First-principles data

We ran optB86b-vdW on r2SCAN geometries on Sn migration by the vacancy mechanism in W in Pm-3n (on W's site, paired with a vacancy of W) (remark: the same calculation in r2SCAN missed its lab check on differences between solutes) and found that its Ea for diffusion, equilibrium cv is 5.95 eV and its diffusion activation energy at constant vacancy concentration is 2.34 eV.
We ran optB86b-vdW on r2SCAN geometries on gallium diffusing by the vacancy mechanism in HfC (hafnium carbide) in Fm-3m, #225 (on C's site, paired with a vacancy of C, rich limits set by the pure elements or spontaneous vacancies, ignoring other compounds) (remark: the same calculation in r2SCAN missed its lab check; diffusion in real samples may be far faster) and found that its activation energy for diffusion including vacancy formation in the hafnium-rich limit is 3.22 eV and its activation energy for diffusion including vacancy formation in the carbon-rich limit is 4.64 eV.